First-principles data

PtPdCo (space group R-3m) by r2SCAN meta-GGA → bulk modulus 218 GPa
titanium aluminide (space group C2/m) by DFT (PBEsol) → ρ_calc 3.93 g/cm³, total density of states (TDOS) at EF 0.86 per eV per atom [experiment: TiAl (P4/mmm): density = 3.91 g/cm³]
Ca₂Ba₃Si₂N₆ (space group C2/c) by r2SCAN meta-GGA → V/N 17.2 Å³ per atom
RbKNaGaCl6 (space group P21) by HSE06 hybrid DFT → computed minimum direct energy gap 5.19 eV, bandgap calculated with spin–orbit coupling (SOC) 5.10 eV
Pt₂CuO₆ (space group Pnnm) by r2SCAN meta-GGA → modulus of elasticity in shear 94 GPa, modulus of elasticity 245 GPa
NbZr₂Ge₂ (space group P4/mbm), compare: mixture by BEEF-vdW → BEEF-vdW formation energy -0.728 eV/atom, BEEF-vdW ensemble standard deviation of the formation energy 0.126 eV/atom, uncertainty in the energy above the competing-phase mixture 23 meV atom⁻¹, proportion of ensemble members predicting it to be more stable than the competing-phase mixture 26 %
Mo₃CuTe₄ (space group P-1) by r2SCAN+rVV10 → V/N 23.1 Å³ per atom
LaMg3Sb3 (space group R-3) by HSE06 hybrid DFT → computed energy gap 1.14 eV
silicon carbide (space group Cmc2₁) by G₀W₀@r2SCAN → computed lowest direct G₀W₀ quasiparticle gap including SOC 4.13 eV, computed energy of the minimum direct gap above Eg in G₀W₀ with SO coupling 0.58 eV
Y3Ni8Ge8 (space group I4/mmm), (118) surface by r2SCAN meta-GGA → adsorption energy of intact H₂O (r²SCAN) -1.07 eV
K2TiO3 (space group Cmcm) by HSE06 hybrid DFT → computed minimum direct energy gap 5.19 eV
AuK₂ (space group P6₃/mmc), (10-11) surface plane by r2SCAN+rVV10 → E_surf 0.15 J/m^2
Nb₃BiAg₃Na₉O₁₆ (space group R3m), V_{O}× by r2SCANh → change in total supercell magnetisation on introducing a vacancy 0.00 μB
K2Y2Se3 (space group R-3m) by r2SCAN+rVV10 → bulk modulus 26 GPa
CoMo₂As₃ (space group Pnma) by r2SCAN meta-GGA → magnetic moment 0.00 μ_B/atom
NaBa₅B₃O₉Te (space group I4/mcm) by HSE06 hybrid DFT → computed minimum direct energy gap 2.00 eV, bandgap calculated with spin–orbit coupling (SOC) 1.98 eV, ρ_calc 4.87 g/cm³, E_hull (compound itself excluded from the hull) 47 meV atom⁻¹
W₂Sr₃O₉ (space group C2/c) by r2SCAN meta-GGA → ρ_calc 7.10 g/cm³, E_hull (compound itself excluded from the hull) 20 meV atom⁻¹, E_coh 6.27 eV/atom
TiW2B4 (space group Immm) by r2SCAN meta-GGA → formation energy -0.69 eV/atom
La4Si4O13 (space group Pc) by r2SCAN meta-GGA → formation energy -3.40 eV/atom
layered lithium niobite by r2SCAN meta-GGA → modulus of elasticity in shear 111 GPa, modulus of elasticity 272 GPa
Be₂SiCN₄ (space group I-4) by HSE06 hybrid DFT → formation energy -0.80 eV/atom
bismuth telluride (space group P-31c) by optB86b-vdW → formation energy -0.20 eV/atom [experiment: Bi2Te3 (trigonal, R-3m): formation enthalpy = -79 kJ/mol, or -0.164 eV/atom]
ScMgNaGe₂Se₆ (space group P312) by r2SCAN+rVV10 → modulus of elasticity in shear 19 GPa, modulus of elasticity 46 GPa
Au₃W₈Ti₄ (space group I4mm) by r2SCAN meta-GGA → V/N 16.2 Å³ per atom
Au₃CuPa₂ (space group Fmmm) by r2SCAN meta-GGA → V/N 20.1 Å³ per atom
Zr2RuPd2 (space group I4/mmm), (001) surface by learned potential, on a structure that it relaxed and DFT didn't → H adsorption energy from a machine-learned potential (geometry optimized with that potential, not DFT) -0.31 eV, MLIP adsorption energy of OH at the MLIP-relaxed geometry, without DFT relaxation -0.66 eV, adsorption energy difference (H minus OH) from a machine-learning interatomic potential at its own optimized geometry without DFT reoptimization 0.35 eV
GaCoS₃ (space group R3m) by r2SCAN+rVV10 → magnetic moment 0.00 μ_B/atom
BaOs4Al4 (space group P4/nmm) by r2SCAN meta-GGA → modulus of elasticity in shear 46 GPa, modulus of elasticity 111 GPa
Na2TiAs2 (space group Ibam) by r2SCAN+rVV10 → average surface energy γ_avg of the Wulff particle 0.51 J/m^2, Wulff area ratio A_{hkl}/A_total for the dominant form 36 %, flatness of the crystal's equilibrium form 1.37, elongation of the equilibrium crystal shape 2.13, sphericity Ψ of the equilibrium particle shape 0.83, energy of formation of a 5 nm nanocrystal -0.584 eV/atom
Mo₃W₃In₂S₆ (space group P-6) by HSE06 hybrid DFT → computed minimum direct energy gap 0.60 eV
Bi₂O₅ (space group C2/c), non-spin-polarized by r2SCAN+U → formation energy -0.84 eV/atom
AlPtNb (space group Cmcm) by r2SCAN meta-GGA → V/N 15.7 Å³ per atom